Computed values

Q: What does r2SCAN+DMFT at 600 K, paramagnetic give for monoclinic Cr2Nb13O15 (space group C2/m) (double counting: following, bands: r2scan, kelvin: 600)?
A: The paramagnet's gap by DMFT is 0.0 eV, the lasting local moment by DMFT is 1.94 μB and the instantaneous local moment by DMFT is 2.45 μB.